DFT results

## MgCdHg2Se4 (#8)
DFT-LDA results
E_form: -0.52 eV atom⁻¹

## ordered ZnS0.5Se0.5 (#115), ε_biax = +1.6% in the (001) plane
DFT-LDA results
E(ε) − E(0): 2.874 meV per atom
average in-plane stress (tensile positive): 1.441 GPa

## HfTi3Ge2 (I4mm)
r2SCAN meta-GGA results
E_form: -0.67 eV atom⁻¹

## MgAs2 (Pna21)
r2SCAN meta-GGA results
directionally averaged hole effective mass (harmonic mean): 0.876 m₀

## Ru3Pd3Ge2Si (#174)
rev-vdW-DF2 results
electronic DOS in a window of about ±0.2 eV centered on the Fermi energy: 0.985 states/eV per atom

## Mg2LuAs2 (#164), in the Mg2LaAs2 lattice
DFT-LDA results
electronic DOS in a window of about ±0.2 eV centered on the Fermi energy: 0.413 states/eV per atom

## BeZn3S4 (#121)
HSE06 hybrid DFT results
E_form: -1.02 eV atom⁻¹

## KN3 (#166)
BLYP+D3(BJ) results
electron effective mass: 1.22 m₀

## MgAl2Se4 (#121), ε_biax = -1.5% in the (001) plane
DFT (PBEsol) results
E(ε) − E(0): 2.902 meV per atom
average in-plane stress (tensile positive): -1.280 GPa

## Mo2WN6 (#21)
DFT (PBEsol) results
G_VRH: 20.87 GPa
Young's modulus (Voigt–Reuss–Hill average): 58.57 GPa
highest zone-center phonon frequency of the computed cell: 1150 cm-1
mixing enthalpy with respect to P6422 WN2 and P6422 MoN2: 2.617 meV per atom
ν (Hill average): 0.403
longitudinal wave velocity of the polycrystalline aggregate: 5.592 km s⁻¹

## MgCd2HgSe4 (#156), in the MgCd2HgS4 lattice
r2SCAN meta-GGA results
average nearest-neighbor distance: 2.517 angstrom
mean distance d_avg of the 4 nearest atoms from the Se site: 2.530 angstrom

## Zn4SSeTe2 (#121)
PET-OMAD-S (machine-learned potential) results
elastic tensor component C44: 33.93 GPa
highest zone-center phonon frequency of the computed cell: 277.1 cm-1
ν (Hill average): 0.296
longitudinal wave velocity of the polycrystalline aggregate: 4.147 km s⁻¹
transverse elastic wave velocity in the polycrystal: 2.231 km s⁻¹
Debye temperature from elastic constants: 256.2 K

## BaZn3In (#107)
DFT-LDA results
mean atomic volume: 22.0 A^3/atom

## Sn3Ge4C (#156), uniaxially strained by +1% along [0001]
HSE03 results
calculated band gap: 0.00 eV

## NaSr2NSe (P4/mmm)
r2SCAN meta-GGA results
strong optical absorption onset E_onset at 10 μm⁻¹: 2.473 eV
optical reflectance for 589 nm light: 19.58 %
index of refraction at 589 nm: 2.539
extinction coefficient at 589 nm: 0.323
index of refraction at 193 nm: 1.706
extinction coefficient at 193 nm: 1.433

## Ca4MgTe5 (#71), (001)-plane biaxial strain: +2%, cell clamped out of plane
r2SCAN meta-GGA results
average nearest-neighbor distance: 3.148 angstrom
shortest Mg–X distance (X in the first shell): 3.062 angstrom
distance from Mg to its farthest first-shell neighbor: 3.228 angstrom

## TiTa2NbC4 (#123)
HSE06 hybrid DFT results
remark: doubtful: it includes the strain energy of another functional's geometry
E_form: -0.84 eV atom⁻¹

## NbCo5 (Cmmm)
MACE-MPA-0 (machine-learned potential) results
B_0: 205 GPa

## Cu2ZnCl4 (I-42m)
MACE-MPA-0+D3(BJ) (machine-learned potential) results
mean atomic volume: 20.6 A^3/atom

## MnFe2Ni (#166)
DFT (PBEsol) results
remark: doubtful
B_0: 221 GPa

## HfV3CN2 (Imm2)
DFT (PBEsol) results
B_0: 251 GPa

## CaRhGa3 (#107)
r2SCAN meta-GGA results
density: 6.141 g/cm^3
average nearest-neighbor distance: 2.589 angstrom
lattice parameter along the a axis: 4.227 angstrom
lattice parameter c: 10.66 angstrom
avg. 1NN shell distance (Ga site): 2.553 angstrom

## VNiSi (Imma), on the lattice of NbNiSi
r2SCAN meta-GGA results
electronic DOS in a window of about ±0.2 eV centered on the Fermi energy: 0.862 states/eV per atom
isotropically averaged Drude plasma energy: 3.114 eV
ρ_0λ averaged over transport directions: 13.03 10⁻¹⁶ Ω m²

## ScGaAl3As5 (#44)
DFT (PBEsol) results
E_form: -0.46 eV atom⁻¹